DFT results

Crystal; Symmetry; Case; Theory; Result
monoclinic Ge3 O8 Si1; #12; +2.25% axial strain along [100] at fixed cross-section; PET-OMat-S+D3(BJ) (machine-learned potential); "energy relative to the unstrained cell 4.051 meV/atom; uniaxial stress, positive in tension 6.193 GPa"
orthorhombic S1 Se2 Zn3; #44; -; Stillinger-Weber (force field); volume 21.9 Å³/atom